amorphous InGaZnO4 with a low mass density of 5.24 g cm⁻³, O atom (bonded to 2 Ga and 1 Zn; 2.90 Å from the defect) at an O vacancy holding two H (charge 0; as two H on metals; the missing O was bonded to 2 Ga and 1 Zn; nearest metals Zn at 1.7 Å, Ga at 2.0 Å, Ga at 2.7 Å, Zn at 2.8 Å and Zn at 3.5 Å) by r²SCAN (remark: not checked against measurements; a learned potential made the glass; includes a lasting rearrangement of the glass; with the core hole its sign may differ) => ΔE_B(O 1s, initial state) with respect to the pristine-film O average -0.06 eV, initial-state O 1s core-level shift (CLS) from the same atom's binding energy in the pristine structure -0.05 eV